SOGGA gives TaMoGe2Si2 [C2/m, No. 12] a density of states within about 0.2 eV of the Fermi energy of 0.275 states/eV per atom.
AM05 predicts that SnGe [C2/m, No. 12] (at 2 GPa) has a density of states within about 0.2 eV of the Fermi energy of 0.027 states/eV per atom.
HSE12s predicts that VTi2SiC4 [P3m1, No. 156] has a density of states within about 0.2 eV of the Fermi energy of 0.195 states/eV per atom.
r2SCAN gives HfNb2N [P4/nmm] (+3% biaxial strain in the (001) plane) (remark: doubtful: the average over energy may be far from the value at the Fermi level itself, and can even change the other way) a density of states within about 0.2 eV of the Fermi energy of 0.629 states/eV per atom.
PBEsol gives KAlO3 [P4mm] a density of states within about 0.2 eV of the Fermi energy of 1.452 states/eV per atom, a direction-averaged ωp of 2.633 eV, an ωp (basal plane) of 3.214 eV, a Drude plasma energy ħω_p along the c axis of 0.372 eV, a (ρλ)_avg over directions of 12.86 10⁻¹⁶ Ω m² and a bulk resistivity × MFP, basal plane of 8.823 10⁻¹⁶ Ω m².
HSE12s+SOC predicts that RhP (rhodium monophosphide) [Cmcm, No. 63] has a density of states within about 0.2 eV of the Fermi energy of 0.386 states/eV per atom and an average electron speed at the Fermi level of 4.417 10⁵ m/s.
r2SCAN gives ZrRhPt [P63/mmc] a density of states within about 0.2 eV of the Fermi energy of 0.568 states/eV per atom, a direction-averaged ωp of 3.890 eV, an ωp (basal plane) of 3.671 eV, a Drude plasma energy ħω_p along the c axis of 4.294 eV, a (ρλ)_avg over directions of 14.56 10⁻¹⁶ Ω m² and a bulk resistivity × MFP, basal plane of 18.65 10⁻¹⁶ Ω m².
r2SCAN predicts that hcp In [P63/mmc] has a density of states within about 0.2 eV of the Fermi energy of 0.463 states/eV per atom and an average electron speed at the Fermi level of 14.01 10⁵ m/s.
optB86b-vdW gives Zr3Pd2Zn [P4mm, No. 99] a density of states within about 0.2 eV of the Fermi energy of 0.832 states/eV per atom.
r2SCAN predicts that tetragonal molybdenum digermanide (-1.2% [100] uniaxial strain) has a density of states within about 0.2 eV of the Fermi energy of 0.169 states/eV per atom, an average electron speed at the Fermi level of 4.194 10⁵ m/s, a strain energy of 2.162 meV atom⁻¹ and a uniaxial normal stress (compression negative) of -3.666 GPa.
HSE06 predicts that Pd7In [I4/mmm, No. 139] (+1% [100] uniaxial strain) has a density of states within about 0.2 eV of the Fermi energy of 0.776 states/eV per atom, a strain energy of 0.145 meV atom⁻¹ and a uniaxial normal stress (compression negative) of 0.071 GPa.
r2SCAN predicts that PtCd2In [P4/mmm, No. 123] has a density of states within about 0.2 eV of the Fermi energy of 0.290 states/eV per atom, an average electron speed at the Fermi level of 11.55 10⁵ m/s, a direction-averaged ωp of 7.837 eV, an ωp (basal plane) of 7.958 eV, a Drude plasma energy ħω_p along the c axis of 7.591 eV and a (ρλ)_avg over directions of 10.28 10⁻¹⁶ Ω m².
Measurements on MnAu2 (I4/mmm) find an ordered moment of 3 μB (CaC2 type, for Mn). WC predicts that MnAu2 [I4/mmm, No. 139] has a density of states within about 0.2 eV of the Fermi energy of 0.332 states/eV per atom, an average electron speed at the Fermi level of 7.891 10⁵ m/s, a spin polarisation in the vicinity of the Fermi level of -4.20 % and a highest spin moment of any atom of 3.929 μB.
PBEsol gives VP (vanadium phosphide) [P-6m2, No. 187] a density of states within about 0.2 eV of the Fermi energy of 0.309 states/eV per atom, an average electron speed at the Fermi level of 2.918 10⁵ m/s, a direction-averaged ωp of 2.432 eV, an ωp (basal plane) of 1.929 eV, a Drude plasma energy ħω_p along the c axis of 3.210 eV and a (ρλ)_avg over directions of 28.76 10⁻¹⁶ Ω m².
HSE06 predicts that Ti2Au3 [C2/m, No. 12] has a density of states within about 0.2 eV of the Fermi energy of 0.534 states/eV per atom, a spin polarisation in the vicinity of the Fermi level of 16.16 % and a highest spin moment of any atom of 1.303 μB.
PBEsol predicts that Pd3AuSn2 [P-3m1] has a density of states within about 0.2 eV of the Fermi energy of 0.361 states/eV per atom, a direction-averaged ωp of 5.938 eV, an ωp (basal plane) of 6.357 eV, a Drude plasma energy ħω_p along the c axis of 4.995 eV, a (ρλ)_avg over directions of 12.31 10⁻¹⁶ Ω m² and a bulk resistivity × MFP, basal plane of 10.87 10⁻¹⁶ Ω m².
vdW-DF2 gives SrGa2 (strontium digallide) [I4_1/amd, No. 141] a density of states within about 0.2 eV of the Fermi energy of 0.654 states/eV per atom.
TM gives Co3Si [P63/mmc] (+2% biaxial strain in the (10-10) plane) a density of states within about 0.2 eV of the Fermi energy of 1.010 states/eV per atom, a strain energy of 13.26 meV atom⁻¹ and an avg. in-plane stress (+ = tension) of 10.10 GPa.
mBEEF predicts that NbCoNiAl [F-43m, No. 216] has a density of states within about 0.2 eV of the Fermi energy of 0.640 states/eV per atom, an average electron speed at the Fermi level of 3.091 10⁵ m/s, a spin polarisation in the vicinity of the Fermi level of -48.66 % and a highest spin moment of any atom of 1.469 μB.
r2SCAN+SOC gives ZrGe (zirconium monogermanide) [Cmcm, No. 63] a density of states within about 0.2 eV of the Fermi energy of 0.328 states/eV per atom and an average electron speed at the Fermi level of 4.219 10⁵ m/s.
PBEsol gives Gd2In [P6_3/mmc, No. 194] a density of states within about 0.2 eV of the Fermi energy of 1.076 states/eV per atom, a spin polarisation in the vicinity of the Fermi level of 38.29 % and a highest spin moment of any atom of 7.421 μB.
r2SCAN gives HfCoZn [Cmcm, No. 63] (-0.75% [100] uniaxial strain) a density of states within about 0.2 eV of the Fermi energy of 0.486 states/eV per atom, a strain energy of 0.393 meV atom⁻¹ and a uniaxial normal stress (compression negative) of -1.145 GPa.
PBEsol gives Zr4PdPt [P4/mmm] a density of states within about 0.2 eV of the Fermi energy of 0.582 states/eV per atom, a Voigt–Reuss–Hill shear modulus of 56.43 GPa, an aggregate Young's modulus Y (VRH) of 149.6 GPa, an elastic stiffness constant C11 of 226.3 GPa, an elastic stiffness constant C12 of 108.0 GPa and an elastic stiffness constant C13 of 114.5 GPa.
PBEsol gives VMoP2 [Imm2, No. 44] a density of states within about 0.2 eV of the Fermi energy of 0.526 states/eV per atom, an average electron speed at the Fermi level of 3.742 10⁵ m/s, a Voigt–Reuss–Hill shear modulus of 128.8 GPa, an aggregate Young's modulus Y (VRH) of 322.5 GPa, a direction-averaged ωp of 4.059 eV and a (ρλ)_avg over directions of 12.64 10⁻¹⁶ Ω m².
PBEsol+SOC gives MnAu5 [P-62m, No. 189] (at 9 GPa) a density of states within about 0.2 eV of the Fermi energy of 0.422 states/eV per atom, a highest spin moment of any atom of 3.910 μB and a magnitude of the largest atomic orbital magnetic moment of 0.067 μB.
HSE12s+SOC predicts that W8NbMo [P-1, No. 2] (remark: doubtful) has a density of states within about 0.2 eV of the Fermi energy of 0.309 states/eV per atom.
LDA gives HgP2 [P6_3/mmc, No. 194] a density of states within about 0.2 eV of the Fermi energy of 0.175 states/eV per atom.
PBEsol gives Be2Pb2P3Sb [C2] a density of states within about 0.2 eV of the Fermi energy of 0.086 states/eV per atom, a Voigt–Reuss–Hill shear modulus of 35.16 GPa, an aggregate Young's modulus Y (VRH) of 88.93 GPa, a Poisson's ratio (Hill) of 0.264, a longitudinal sound velocity vl (polycrystalline) of 4.268 km/s and a polycrystalline shear wave velocity of 2.415 km/s.
LDA predicts that TiZnSi [Cmcm, No. 63] has a density of states within about 0.2 eV of the Fermi energy of 0.623 states/eV per atom.
PBEsol predicts that TaMo3 [Immm, No. 71] (strained +3% in shear between [010] and [001]) has a density of states within about 0.2 eV of the Fermi energy of 0.474 states/eV per atom, an average electron speed at the Fermi level of 7.372 10⁵ m/s, a strain energy of 6.637 meV atom⁻¹ and a shear component of the stress tensor of 4.516 GPa.
PBEsol+SOC gives RhPd [P-6m2, No. 187] (same cell size and shape as PtPd) a density of states within about 0.2 eV of the Fermi energy of 2.041 states/eV per atom, a highest spin moment of any atom of 0.422 μB and a magnitude of the largest atomic orbital magnetic moment of 0.027 μB.
LAK gives YNiZn4 [R3m, No. 160] (same cell size and shape as YPdZn4) a density of states within about 0.2 eV of the Fermi energy of 0.531 states/eV per atom.